1. methylated amorphous SiO2 (a model of SiOCH), with 2.8 Si-CH3 and 1.4 OH per nm², carrying the product of O-H* + Ru(tmm)(CO)3 → O-Ru(CO)3(tmm·H)*, H2 adsorbed, 1.45 nm² cell, gas at 10 Pa: transition-state theory on ωB97M-V//r²SCAN+rVV10 (remark: not checked against measurements; one patch of a glass that a learned potential made; the precursor's own reaction is doubtful; the slab may have a lower form) log10 of the equilibrium site occupancy (fraction of sites) by the intact molecule at 250 °C, neglecting reactions -7.5
2. clean W(110) surface, (ethylcyclopentadienyl)(pyrrolyl)ruthenium adsorbed, 1.13 nm² supercell, gas pressure 10 Pa: transition-state theory on rev-vdW-DF2//r²SCAN+rVV10 (remark: this method missed its lab check on desorption; crowded by its periodic images; the adsorbed molecule has a nearly broken bond) log10 of the equilibrium site occupancy (fraction of sites) by the intact molecule at 250 °C, neglecting reactions 0.0
3. pristine TiN(100), (1-ethyl-1,4-cyclohexadiene)(ethylbenzene)ruthenium adsorbed on a full inhibitor layer of butanal (bound by butanal → C4H7O* + ½ H2; 5.6 per nm²), less one molecule per cell,, 1.78 nm² supercell, gas pressure 10 Pa: transition-state theory on rev-vdW-DF2//r²SCAN+rVV10 (remark: not checked against measurements; with estimated vibrations) log10 of the equilibrium site occupancy (fraction of sites) by the intact molecule at 250 °C, neglecting reactions -10.5
4. clean Ru(0001) surface, bis(ethylcyclopentadienyl)ruthenium adsorbed on a full inhibitor layer of methanesulfonic acid (bound by MeSO3H → CH3SO3* + ½ H2; 5.7 per nm²), 1.57 nm² supercell, gas pressure 10 Pa: transition-state theory on rev-vdW-DF2//r²SCAN+rVV10 (remark: not checked against measurements; the reference layer relaxed to a lower form; with estimated vibrations) log10 of the equilibrium site occupancy (fraction of sites) by the intact molecule at 250 °C, neglecting reactions -8.6